Computed values

Formula  Symmetry  System  Functional  Remark  Result
Hf3Ti2Se6Te4  P3m1  neutral Hf vacancy (site 3 of 3), 45-atom cell  DFT-LDA  -  near-Fermi-level density of states (DOS, window half-width ≈ 0.4 eV) 0.314 states/eV per atom
GaAlCl6  -  lead dopant on a gallium site in a sheet, 1 out of 4  DFT (PBEsol)  -  computed widest band gap in the vicinity of the Fermi level 2.526 eV; computed HOMO-LUMO energy gap ΔEHL 0.119 eV
ilmenite-type lithium metaniobate  -  (0001) face, slab thickness = 4.7 Å  DFT (PBEsol)  -  average nearest-neighbor distance 1.897 angstrom; slab thickness d between the centres of the outermost atoms 3.095 angstrom; shortest interatomic distance 1.890 angstrom
rhombohedral IrCuO3  No. 167  -  SevenNet-0 (machine-learned potential)  -  V/N 10.7 Å³ per atom
triclinic Ga2InPSbAs  No. 1  -  DFT (r2SCAN)  -  ρ 5.214 g cm⁻³; average nearest-neighbor distance 2.458 angstrom; mean As–neighbor distance (4 nearest neighbors) 2.528 angstrom; mean Sb–neighbor distance (4 nearest neighbors) 2.674 angstrom
rhombohedral Zr2Hf2C3N  No. 166  (11-20) face, slab thickness = 4.9 Å  DFT (PBEsol)  -  near-Fermi-level density of states (DOS, window half-width ≈ 0.2 eV) 0.470 states/eV per atom
orthorhombic gallium monoarsenide (GaAs)  No. 36  neutral arsenic vacancy, 32-atom supercell at +1% equibiaxial strain parallel to (10-10), As-rich growth conditions  DFT (PBE)  doubtful: it includes the strain energy of another functional's geometry  E_form 2.74 eV
hexagonal Na3I2Br  No. 187  (11-20) face, slab thickness = 8.6 Å  hybrid DFT (HSE06)  -  computed band gap 4.64 eV